DFT results

crystal & functional & remark & reaction energy with each species adsorbed separately [eV] \\
\hline
bond scission of adsorbed CH$_3$CH(CH$_3$)OH that gives CH$_3$C(CH$_3$)OH* and H* on cobalt (0001) & RPBE//rev-vdW-DF2 & not checked against measurements & 0.75 \\